With r2SCAN-L, we obtain for α-Sr2VO4 in I4/mmm a near-Fermi-level density of states (DOS, window half-width ≈ 0.4 eV) of 0.284 states/eV per atom, a spin polarization around the Fermi energy of 88.86 % and a largest local spin magnetic moment μ$_{spin}$ of 0.936 μ_B.